First-principles data

Compound & Symmetry & System & Method & Electron affinity χ [eV] \\
\hline
tin vanadium sulfide (SnV4S8) & F-43m, #216 & (210) slab, S-terminated, with S (out of 3 S), V, 2 S (out of 3 S), V and Sn beneath, from the bulk band edges & r2SCAN & 5.24 \\
Na2BaAl4Si4O16 & Iba2 & (100) surface, ending in O (out of AlO3) over Si, AlO2 (out of AlO3) and 2 O, from the bulk band edges & HSE06 & 2.60 \\
α-Ag3VO4 & - & (31-2) slab, O-terminated, with 2 O beneath, from the bulk band edges & HSE06 & 4.09 \\
gallium iridium sulfide (GaIrS) & Pmn2_1, #31 & (110) slab, GaS-terminated, with Ir beneath, from the bulk band edges & HSE06 & 4.09 \\